| compound | symmetry | system | functional | remark | result |
|---|---|---|---|---|---|
| GaIn2ScN4 | C2/m | +3% biaxial strain parallel to (010), zero out-of-plane strain | r²SCAN | - | ⟨σ_∥⟩ (tension positive) 11.96 GPa |
| Pb2PtCaO6 | Cmmm | P = 5 GPa | mBEEF | - | cell volume per atom 13.8 Å^3/atom |
| SiC | C2/m | -3.6% uniaxial strain parallel to [100] | HSE | - | min. optical phonon freq. at Γ (imag. as negative) 224.3 cm^-1 |
| AsP3 | P1 | - | optB88-vdW | doubtful: it relaxed to a cell whose proportions differ from the given one's by over 8% | cell volume per atom 20.0 Å^3/atom |